First-principles data

Q: What does DD-r2SCANH with spin-orbit coupling give for Zn2GeSiN4 (space group P21)?
A: The computed E_gap is 4.7 eV.

Q: What does AMSET without the carriers' screening of phonons (r2SCAN's bands fitted to HSE06's, with spin-orbit coupling) give for triclinic CdGe₂O₅ (space group P1̄)?
A: The POP share of the total hole scattering rate at 600 K (pure crystal) is 94 %, the p-type power factor anisotropy at 600 K (AMSET, best-axis peak over worst-axis value at the same doping) is 1.9, the AMSET best-axis power factor S²σ at optimal hole doping at 600 K is 1.5 μW/(cm K²), the σ (p = 10¹⁹ cm⁻³, 600 K, AMSET) is 0.00 S/cm and the μh (p = 10¹⁹ cm⁻³, 600 K, AMSET) is 0.0 cm2/V·s.

Q: What does DFT-HSE06 give for monoclinic potassium dititanate (space group C2/m)?
A: The magnetization M is 0.0 Bohr magnetons per atom.

Task: estimate the DFT-r2SCAN result for Na2HfSi2O7 (space group P-1).
Answer: bulk modulus K 61 GPa

Task: estimate the PBE0 result for BaDy2O4 (space group Pnma) (remark: 4f moments left out).
Answer: magnetization M 0.0 Bohr magnetons per atom

Q: What does the Boltzmann equation for a metal (on r2SCAN's electron-phonon coupling, with PBEsol's spin-orbit correction) give for orthorhombic Sc₄GeTe₃ (space group Cmmm)?
A: The r2SCAN electron mean free path at 300 K, including any spin-orbit correction is 6.4 nm, the resistivity due to phonon scattering at 300 K, calculated with the r2SCAN functional and any correction for spin-orbit interaction is 35.12 micro-ohm cm, the line resistivity at 8 nm linewidth and 300 K (square cross-section, r2SCAN with any spin-orbit coupling correction) is 52.7 micro-ohm cm, the r2SCAN Drude scattering time τ of electrons at 300 K, including any SOC correction is 13.6 fs, the maximum-to-minimum directional resistivity ratio is 1.24 and the ρel-ph (T = 300 K, lowest-resistivity direction) is 31.09 micro-ohm cm.

Task: estimate the r2SCAN+rVV10 result for Bi4SnTe7 (space group P-3m1).
Answer: computed E_gap 0.7 eV

Task: estimate the Boltzmann equation in PET-OMat, on a structure that the potential relaxed and DFT didn't result for monoclinic Sm₂NiCoO₆ (space group P2₁/c) (temperature: 300) (remark: without scattering by spins).
Answer: lattice thermal conductivity along the b axis at 300 K from the Boltzmann transport equation with a machine-learning potential 4.32 W/m-K and lattice thermal conductivity along [001] at 300 K obtained by solving the BTE with MLIP force constants 5.37 W/m-K

Task: estimate the DFT-PBEsol result for monoclinic Y₆As₅ (space group C2/m).
Answer: formation energy -1.4 eV atom⁻¹

Q: What does r2SCAN+U give for triclinic SrZnMn(PO₄)₂ (space group P1̄)?
A: The V/N is 12 A^3/atom.

Q: What does DD-RSH-CAM with spin-orbit coupling give for cubic Mg₃CdSe₄ (space group P4̄3m)?
A: The computed energy by which the lowest direct gap exceeds the band gap with the DD-RSH-CAM functional is 0.00 eV.

Q: What does Boltzmann equation in r2SCAN+rVV10 give for rhombohedral HgCdTeSe (space group R3m) (remark: without scattering by electrons)?
A: The max-to-min anisotropy ratio of the phonon thermal conductivity at 300 K from r²SCAN BTE calculations is 1.42, the 300 K lattice thermal conductivity (LTC) in the lowest-κ direction from r2SCAN Boltzmann transport calculations is 0.68 W/m-K and the direction-averaged lattice contribution to the thermal conductivity at 300 K from Boltzmann transport theory at the r2SCAN level is 0.87 W/m-K.